Calculated properties

At the PBEsol+DMFT level, Ir2 Lu1 Ti2 [I4/mmm] shows a largest lasting moment of a d shell in the paramagnet of 0.104 μB, a largest instantaneous moment of a d shell of 1.581 μB and a mass enhancement of the quasiparticles of 1.087.
According to PBEsol+DMFT, Au3 La2 Pd2 [C2/m] has a largest lasting moment of a d shell in the paramagnet of 0.006 μB, a largest instantaneous moment of a d shell of 0.691 μB and a mass enhancement of the quasiparticles of 1.005.
At the PBEsol+DMFT level, C1 Hf1 N2 V3 [Imm2] (lattice parameters set to HfNb3CN2 values) shows a largest lasting moment of a d shell in the paramagnet of 0.775 μB, a largest instantaneous moment of a d shell of 2.072 μB and a mass enhancement of the quasiparticles of 1.799.
At the PBEsol+DMFT level, Ni2In [Cmcm] (-1.5% uniaxial strain along [100]) shows a largest lasting moment of a d shell in the paramagnet of 0.124 μB, a largest instantaneous moment of a d shell of 0.989 μB and a mass enhancement of the quasiparticles of 1.590.
According to PBEsol+DMFT, Ag1 Ca1 Pb2 Pd1 [I-4m2] has a largest lasting moment of a d shell in the paramagnet of 0.015 μB, a largest instantaneous moment of a d shell of 0.619 μB and a mass enhancement of the quasiparticles of 1.005.
At the PBEsol+DMFT level, corundum-type V2O3 [R-3c] (+3% uniaxial strain along [11-20], other dimensions held) shows a largest lasting moment of a d shell in the paramagnet of 1.765 μB, a largest instantaneous moment of a d shell of 2.103 μB and a mass enhancement of the quasiparticles of 5.798.
According to PBEsol+DMFT, Ge1 Hf1 Li1 Rh1 [F-43m] has a largest lasting moment of a d shell in the paramagnet of 0.026 μB and a largest instantaneous moment of a d shell of 1.198 μB.
At the PBEsol+DMFT level, Pd2 Si1 [Fm-3m] shows a largest lasting moment of a d shell in the paramagnet of 0.020 μB, a largest instantaneous moment of a d shell of 0.756 μB and a mass enhancement of the quasiparticles of 1.022.